Relaxed structures from a DFT study of In on Al's site at the Al core of the 90° Shockley partial in AlAs (F-43m)

They can include metastable forms and reference structures, such as a clean host or a free molecule. Learned potentials proposed many of the starting structures, and made any amorphous part.

The defect in the dipole's cell (Al287As288In, charge +3, net moment 1 μB), relaxed in r2SCAN:
576
Lattice="19.6482 -19.728 0.0167 22.0094 19.728 -0.0284 0 0 16.0645" pbc="T T T"
As 20.434 -16.855 0.022
Al 22.718 -16.006 0.027
As 15.679 -13.57 0.017
As 22.624 -13.551 0.017
Al 18.003 -12.744 0.017
Al 24.9 -12.671 0.009
As 10.989 -10.281 0.028
As 17.979 -10.281 0.009
As 24.891 -10.23 0.003
Al 13.328 -9.46 0.006
Al 20.298 -9.453 0.007
As 27.228 -6.981 0
Al 29.54 -6.201 0.021
Al 8.664 -6.092 0.022
As 36.288 -3.798 -0.005
As 29.608 -3.737 0.015
As 8.65 -3.586 0.025
Al 3.836 -2.866 0.024
Al 1.116 0.422 0.03
As 35.474 2.825 0.015
As 7.576 3.021 0.003
Al 23.513 3.722 -0.012
Al 37.8 3.698 -0.006
As 30.644 6.112 0.042
As 16.71 6.159 -0.002
As 23.629 6.18 -0.003
Al 19.022 6.984 -0.005
Al 25.963 6.999 0.006
Al 32.984 6.956 0.009
As 12.153 9.442 -0.008
As 19.057 9.438 0.005
As 26.012 9.468 0.003
Al 14.46 10.228 0.027
Al 21.363 10.276 -0.003
Al 28.343 10.296 0.017
As 21.332 12.738 -0.005
As 28.344 12.78 0.002
Al 16.728 13.484 -0.002
Al 23.641 13.565 -0.006
As 23.535 16.028 -0.015
Al 18.896 16.826 -0.017
As 3.475 -0.413 0.1
Al 7.711 0.623 0.098
Al 30.628 3.63 0.101
As 14.435 12.67 0.074
Al 31.928 -3.015 0.232
As 32.483 -0.609 0.749
As 34.786 -0.62 1.754
As 12.295 -3.66 1.931
As 28.845 -0.467 1.938
Al 24.362 0.434 1.927
Al 10.906 0.641 1.899
As 16.981 -16.851 2.022
Al 19.289 -16.017 2.031
As 19.172 -13.562 2.024
As 26.047 -13.471 2.013
Al 14.476 -12.781 2.026
Al 21.476 -12.731 2.026
As 14.478 -10.3 2.02
As 21.45 -10.275 2.014
As 28.331 -10.242 2.001
Al 16.814 -9.47 2.019
Al 30.65 -9.5 2.01
Al 9.825 -9.424 2.038
Al 23.75 -9.434 2.015
As 30.645 -7.072 2.014
As 16.864 -6.999 2.015
As 23.788 -6.981 2.005
As 9.847 -6.924 2.032
Al 19.2 -6.173 2.009
Al 26.096 -6.17 2.005
Al 12.207 -6.141 1.98
As 5.077 -3.654 2.032
As 19.334 -3.708 2.005
As 26.196 -3.711 1.995
Al 35.158 -3.05 2.02
Al 14.702 -2.895 1.994
Al 21.673 -2.863 1.994
Al 28.504 -2.925 2.013
As 15.088 -0.461 2.015
As 22.006 -0.411 1.973
Al 17.424 0.41 1.968
Al 39.335 0.428 1.98
As 4.215 2.886 2.02
As 17.714 2.857 1.988
As 24.677 2.882 1.986
As 10.873 3.033 1.993
Al 34.195 3.576 2.025
Al 20.04 3.702 1.99
Al 27.049 3.684 2
Al 6.438 3.831 2.028
Al 13.206 3.798 2.008
As 34.145 6.072 2.008
As 13.261 6.226 2.01
As 20.158 6.158 2.001
As 27.131 6.152 2.009
Al 15.585 6.982 2.009
Al 22.475 7.001 2.003
Al 8.693 7.058 1.973
As 15.605 9.423 2.029
As 29.511 9.443 2.025
As 22.522 9.463 2.006
Al 17.906 10.249 2.012
Al 24.843 10.293 2.009
As 17.873 12.702 2.016
As 24.829 12.762 2.003
Al 20.165 13.544 2.004
Al 27.152 13.597 2.009
As 20.053 16.003 1.991
Al 22.341 16.846 1.991
As 22.016 19.302 2.002
Al 32.939 -6.3 2.124
Al 7.411 -2.808 2.054
Al 4.656 0.454 2.081
Al 29.479 6.955 2.052
As 7.128 -0.33 2.228
As 31.76 2.782 2.156
As 32.897 -3.867 2.269
Al 31.078 0.413 2.477
As 11.765 -0.461 3.858
As 38.13 -0.429 3.928
Al 27.696 0.421 3.893
Al 35.746 0.412 3.891
As 20.444 -16.856 4.037
As 15.677 -13.579 4.03
As 22.624 -13.561 4.035
Al 18.001 -12.751 4.03
Al 24.906 -12.708 4.042
As 10.989 -10.29 4.04
As 17.982 -10.29 4.022
As 24.878 -10.266 4.025
Al 20.3 -9.46 4.022
Al 27.179 -9.469 4.015
Al 13.32 -9.444 4.026
As 13.353 -6.955 4.014
As 20.347 -6.999 4.012
As 27.185 -7.035 4.014
Al 29.502 -6.326 4.022
Al 15.71 -6.165 4.024
Al 22.66 -6.158 4.011
Al 8.682 -6.054 4.045
As 29.494 -3.909 4.005
As 36.295 -3.774 4.05
As 15.82 -3.692 4.032
As 22.788 -3.7 4.001
Al 3.82 -2.876 4.035
Al 11.161 -2.869 3.967
Al 18.193 -2.875 4.009
Al 25.105 -2.871 3.999
As 3.499 -0.417 4.049
As 18.498 -0.42 4.008
As 25.391 -0.416 3.967
Al 1.151 0.424 4.014
Al 14.06 0.429 4.014
Al 20.871 0.423 3.989
As 28.202 2.843 4.03
As 14.302 2.877 3.98
As 21.173 2.872 3.995
As 35.452 2.852 4.013
As 7.524 3.05 4.041
Al 16.615 3.702 3.997
Al 23.515 3.711 3.994
Al 37.795 3.689 3.995
Al 9.789 3.889 4.041
As 16.709 6.151 4.014
As 23.631 6.173 4.006
As 9.833 6.303 3.988
Al 32.985 6.945 4.023
Al 19.02 6.978 4.009
Al 25.966 6.997 4.013
Al 12.143 7.051 4.015
As 19.054 9.431 4.015
As 12.148 9.476 4.017
As 26.016 9.47 4.014
Al 14.468 10.217 4.045
Al 21.358 10.271 4.014
Al 28.348 10.304 4.026
As 21.327 12.731 4.01
As 28.359 12.796 4.016
Al 16.73 13.499 4.032
Al 23.635 13.559 4.009
As 23.524 16.02 3.998
Al 18.893 16.847 3.99
Al 22.73 -16.012 4.056
As 8.703 -3.525 4.058
As 30.64 6.105 4.084
As 14.454 12.648 4.09
Al 30.615 3.623 4.152
Al 31.706 -3.039 4.27
Al 8.037 0.678 4.362
As 31.187 -0.622 4.804
Al 10.351 0.665 5.487
As 28.873 -0.612 5.774
As 34.814 -0.484 5.931
Al 39.316 0.415 5.944
As 16.96 -16.863 6.033
Al 19.275 -16.032 6.044
As 19.163 -13.575 6.039
Al 14.512 -12.746 6.04
Al 21.469 -12.742 6.043
As 14.496 -10.276 6.029
As 21.442 -10.285 6.032
As 28.33 -10.238 6.03
Al 16.829 -9.464 6.029
Al 30.645 -9.481 6.046
Al 9.826 -9.431 6.049
Al 23.742 -9.444 6.03
As 16.878 -7 6.018
As 23.775 -6.994 6.022
As 9.842 -6.932 6.049
Al 19.209 -6.172 6.018
Al 26.083 -6.199 6.023
Al 12.193 -6.116 6.033
As 26.159 -3.751 6.016
As 5.019 -3.706 6.04
As 19.345 -3.71 6.005
As 12.255 -3.619 6.042
Al 28.469 -3.031 6.002
Al 14.665 -2.854 6.047
Al 21.681 -2.864 6.008
Al 35.135 -2.947 6.039
As 21.999 -0.413 5.993
Al 17.383 0.417 6.034
Al 24.331 0.445 5.987
As 17.719 2.861 6.008
As 24.657 2.89 6.009
As 10.959 2.991 5.966
Al 20.047 3.699 6.006
Al 27.017 3.704 6.014
Al 13.239 3.781 5.975
As 13.283 6.213 6.003
As 20.158 6.157 6.016
As 27.12 6.167 6.027
As 34.192 6.151 6.03
Al 15.594 6.99 6.025
Al 22.477 6.991 6.015
Al 8.689 7.058 6.011
As 22.515 9.452 6.02
As 29.505 9.454 6.041
Al 17.914 10.243 6.026
Al 24.835 10.273 6.022
As 17.886 12.691 6.028
As 24.807 12.737 6.017
Al 20.17 13.553 6.017
Al 27.126 13.56 6.02
As 20.055 16.015 6.001
Al 22.344 16.854 6.006
As 22.032 19.313 5.986
As 26.049 -13.498 6.061
As 30.644 -7.048 6.052
Al 32.949 -6.292 6.11
Al 7.326 -2.833 6.055
As 14.979 -0.389 6.114
Al 4.506 0.427 6.11
As 4.207 2.879 6.054
Al 34.273 3.687 6.056
Al 6.454 3.79 6.078
Al 29.465 6.974 6.068
As 15.611 9.429 6.051
As 32.915 -3.854 6.197
As 6.797 -0.418 6.171
As 31.938 2.831 6.176
Al 32.598 0.454 6.491
As 10.331 -0.402 7.757
As 25.545 -0.409 7.936
Al 27.934 0.426 7.907
Al 35.973 0.392 7.891
As 15.68 -13.575 8.05
Al 18.004 -12.751 8.049
As 17.983 -10.289 8.038
As 24.891 -10.235 8.04
Al 13.325 -9.46 8.039
Al 20.3 -9.456 8.039
Al 27.196 -9.425 8.034
As 13.374 -6.982 8.018
As 20.348 -6.994 8.028
As 27.227 -6.978 8.035
Al 15.724 -6.183 8.024
Al 22.662 -6.153 8.029
As 36.289 -3.796 8.027
As 15.859 -3.718 8.009
As 22.797 -3.69 8.018
As 29.609 -3.735 8.048
Al 18.22 -2.886 8.015
Al 25.118 -2.855 8.016
Al 10.868 -2.834 7.964
As 18.563 -0.437 7.992
As 38.283 -0.438 7.985
Al 20.891 0.426 7.994
As 35.473 2.823 8.047
As 7.625 2.894 8.04
As 21.178 2.876 8.015
As 28.23 2.864 8.001
As 14.342 3.03 8.016
Al 23.514 3.718 8.018
Al 37.799 3.693 8.026
Al 9.855 3.82 7.974
Al 16.671 3.751 8.02
As 9.844 6.248 8.001
As 16.734 6.19 8.033
As 23.625 6.175 8.028
Al 12.152 7.015 8.014
Al 19.041 7 8.028
Al 25.959 6.988 8.037
Al 32.984 6.955 8.041
As 12.154 9.444 8.023
As 19.063 9.449 8.037
As 25.999 9.453 8.035
Al 21.367 10.28 8.029
Al 28.327 10.271 8.049
As 21.33 12.74 8.028
As 28.308 12.743 8.035
Al 16.73 13.486 8.03
Al 23.637 13.562 8.027
As 23.525 16.023 8.018
Al 18.898 16.826 8.015
As 20.43 -16.859 8.056
Al 22.716 -16.015 8.068
As 22.624 -13.557 8.053
Al 24.902 -12.679 8.052
As 10.987 -10.282 8.061
Al 29.539 -6.199 8.052
Al 8.619 -6.141 8.058
As 8.539 -3.669 8.065
Al 3.822 -2.869 8.059
As 3.461 -0.42 8.134
Al 1.113 0.417 8.064
Al 7.977 0.436 8.134
Al 30.627 3.63 8.132
As 30.643 6.111 8.074
Al 14.461 10.231 8.06
As 14.436 12.672 8.106
Al 14.061 0.633 8.159
Al 31.929 -3.015 8.264
As 32.484 -0.609 8.781
Al 11.517 0.663 9.584
As 34.787 -0.62 9.786
As 12.264 -3.614 9.908
As 26.056 -13.512 10.038
As 14.48 -10.305 10.048
As 21.449 -10.275 10.047
As 28.33 -10.248 10.034
Al 16.817 -9.48 10.044
Al 30.646 -9.498 10.039
Al 23.748 -9.431 10.046
As 30.644 -7.071 10.045
As 16.873 -7.013 10.032
As 23.787 -6.977 10.038
Al 19.204 -6.177 10.035
Al 26.096 -6.167 10.039
Al 12.196 -6.111 9.995
As 19.345 -3.712 10.025
As 26.195 -3.708 10.028
Al 14.694 -2.876 9.99
Al 21.681 -2.861 10.021
Al 28.504 -2.923 10.046
As 28.843 -0.466 9.97
As 15.198 -0.445 10.008
As 22.021 -0.41 9.991
Al 17.515 0.419 10.009
Al 24.372 0.435 9.953
Al 39.336 0.426 10.015
As 4.224 2.872 10.05
As 17.744 2.87 10.026
As 24.679 2.883 10.018
As 10.953 2.997 9.987
Al 20.061 3.71 10.027
Al 27.051 3.684 10.032
Al 6.471 3.773 10.017
Al 13.232 3.834 10.034
As 34.144 6.071 10.041
As 20.167 6.164 10.035
As 27.131 6.152 10.042
As 13.289 6.255 10.036
Al 8.691 7.05 9.999
Al 15.606 7.003 10.044
Al 22.482 7.002 10.037
As 22.521 9.463 10.039
Al 17.914 10.259 10.046
Al 24.84 10.288 10.042
As 17.876 12.709 10.05
As 24.819 12.754 10.038
Al 20.168 13.548 10.038
Al 27.139 13.586 10.044
As 20.053 16.006 10.026
Al 22.341 16.846 10.027
As 22.016 19.301 10.04
As 16.978 -16.853 10.056
Al 19.285 -16.02 10.063
As 19.17 -13.565 10.058
Al 14.476 -12.786 10.057
Al 21.474 -12.732 10.057
Al 9.826 -9.424 10.072
As 9.844 -6.925 10.062
As 5.05 -3.672 10.07
Al 35.159 -3.05 10.053
Al 7.369 -2.802 10.105
Al 4.662 0.434 10.113
Al 34.194 3.575 10.058
Al 29.479 6.954 10.086
As 15.614 9.44 10.062
As 29.511 9.441 10.058
Al 32.939 -6.3 10.156
As 31.758 2.782 10.189
As 32.897 -3.867 10.301
As 7.061 -0.344 10.256
Al 31.076 0.413 10.509
As 11.823 -0.417 11.779
Al 27.695 0.422 11.927
Al 35.746 0.412 11.924
Al 24.907 -12.711 12.048
As 24.878 -10.268 12.05
Al 27.179 -9.47 12.044
Al 13.32 -9.442 12.048
As 13.355 -6.953 12.02
As 20.345 -6.997 12.044
As 27.184 -7.036 12.047
Al 15.717 -6.18 12.031
Al 22.658 -6.155 12.043
As 29.493 -3.91 12.038
As 15.839 -3.715 12.007
As 22.786 -3.696 12.034
Al 18.209 -2.881 12.027
Al 25.104 -2.868 12.033
Al 11.196 -2.815 11.97
As 18.57 -0.43 12.039
As 25.388 -0.413 12.002
As 38.129 -0.428 11.962
Al 14.111 0.414 11.994
Al 20.918 0.424 12.021
As 14.315 2.877 12.007
As 21.185 2.876 12.035
As 35.451 2.852 12.046
Al 16.621 3.703 12.03
Al 23.523 3.715 12.03
Al 37.794 3.689 12.028
Al 9.822 3.853 12.013
As 16.717 6.154 12.047
As 23.636 6.177 12.041
As 9.844 6.277 11.999
Al 19.026 6.98 12.043
Al 25.97 7.001 12.047
Al 12.143 7.06 12.03
As 19.057 9.433 12.049
As 12.146 9.484 12.045
As 26.02 9.474 12.048
Al 21.361 10.273 12.048
As 21.328 12.732 12.045
As 28.367 12.802 12.047
Al 23.635 13.559 12.044
As 23.523 16.019 12.037
Al 18.892 16.847 12.024
As 20.443 -16.856 12.069
Al 22.73 -16.015 12.07
As 15.676 -13.579 12.062
As 22.623 -13.562 12.064
Al 18 -12.751 12.062
As 10.99 -10.289 12.073
As 17.981 -10.289 12.055
Al 20.298 -9.458 12.053
Al 29.501 -6.326 12.054
Al 8.69 -6.038 12.074
As 36.294 -3.773 12.084
As 8.726 -3.508 12.08
Al 3.819 -2.876 12.072
As 3.493 -0.419 12.088
Al 1.149 0.423 12.055
As 28.202 2.844 12.064
As 7.554 3.018 12.052
As 30.64 6.106 12.119
Al 32.985 6.945 12.056
Al 14.468 10.22 12.077
Al 28.353 10.31 12.058
As 14.454 12.651 12.123
Al 16.731 13.501 12.066
Al 30.615 3.624 12.186
Al 31.705 -3.039 12.303
Al 8.068 0.635 12.34
As 31.185 -0.622 12.837
Al 10.402 0.673 13.435
As 28.871 -0.613 13.808
As 16.873 -6.994 14.046
Al 19.206 -6.171 14.05
Al 12.21 -6.128 14.046
As 26.156 -3.75 14.049
As 19.341 -3.709 14.038
As 12.3 -3.64 14.026
Al 28.467 -3.032 14.035
Al 14.712 -2.909 14.03
Al 21.679 -2.863 14.043
As 15.123 -0.482 13.989
As 34.812 -0.484 13.964
As 22.005 -0.412 14.042
Al 24.335 0.446 14.028
Al 39.313 0.416 13.98
As 17.717 2.861 14.044
As 24.661 2.893 14.046
As 10.952 2.998 13.982
Al 20.046 3.701 14.043
Al 27.02 3.708 14.049
Al 6.44 3.82 14.04
Al 13.228 3.803 13.982
As 13.277 6.231 14.021
Al 8.699 7.048 14.02
Al 22.479 6.995 14.05
As 20.055 16.016 14.035
Al 22.343 16.855 14.041
As 22.028 19.313 14.024
As 16.96 -16.86 14.066
Al 19.276 -16.028 14.074
As 19.163 -13.571 14.073
As 26.049 -13.478 14.074
Al 14.511 -12.742 14.07
Al 21.468 -12.739 14.07
As 14.494 -10.272 14.057
As 21.441 -10.282 14.064
As 28.334 -10.247 14.055
Al 16.827 -9.459 14.06
Al 30.646 -9.482 14.077
Al 9.829 -9.424 14.082
Al 23.741 -9.444 14.056
As 23.773 -6.993 14.054
As 30.643 -7.049 14.084
As 9.854 -6.922 14.076
Al 32.948 -6.292 14.143
Al 26.081 -6.199 14.055
As 5.049 -3.691 14.074
Al 35.134 -2.946 14.072
Al 7.372 -2.839 14.09
Al 4.509 0.434 14.134
Al 17.453 0.413 14.051
As 4.207 2.884 14.075
Al 34.273 3.688 14.089
As 20.16 6.158 14.052
As 27.123 6.171 14.062
As 34.193 6.151 14.063
Al 15.593 6.99 14.054
Al 29.468 6.979 14.102
As 15.611 9.429 14.083
As 22.52 9.456 14.054
As 29.509 9.462 14.073
Al 17.914 10.243 14.059
Al 24.841 10.281 14.056
As 17.886 12.691 14.062
As 24.819 12.746 14.051
Al 20.169 13.553 14.051
Al 27.14 13.572 14.052
As 32.914 -3.855 14.23
As 6.833 -0.414 14.191
As 31.938 2.831 14.209
Al 32.597 0.454 14.523
As 11.035 -0.353 15.765
Al 27.933 0.426 15.942
Al 35.97 0.393 15.924
As 13.376 -6.983 16.048
Al 11.047 -2.84 16.01
As 18.552 -0.439 16.048
As 25.544 -0.41 15.977
As 38.279 -0.438 16.018
Al 20.882 0.425 16.041
In 13.758 0.454 15.995
As 28.231 2.864 16.035
As 14.259 3.022 16.034
Al 9.854 3.833 15.985
As 9.841 6.255 16.03
Al 12.153 7.013 16.042
Al 27.199 -9.429 16.061
As 20.342 -6.99 16.064
Al 15.726 -6.181 16.061
Al 22.659 -6.155 16.063
As 15.855 -3.716 16.051
As 22.791 -3.692 16.054
Al 18.216 -2.889 16.051
Al 25.114 -2.856 16.05
As 21.175 2.875 16.051
Al 16.615 3.711 16.05
